| Formula | System | Method | Remark | Reaction energy of the ligand's uptake [eV] |
|---|---|---|---|---|
| fluorinated α-Al₂O₃(0001) with 15.3 F/nm² | reaction AlH* + F* + H2(g) → AlH2* + HF(g) at a top Al atom (originally bonded to 3 O and 3 F), cell area 1.37 nm² | RPBE//r2SCAN+rVV10 | not checked against measurements | 1.70 |